r²SCAN+rVV10 gives amorphous Hf₀.₅₄Si₀.₂₄Al₀.₁₁Ti₀.₁₁Ox (remark: a learned potential made the glass; this method failed its lab check; its conductivities tend to be low) a k_AF (T = 600 K) of 0.865 W/(m K).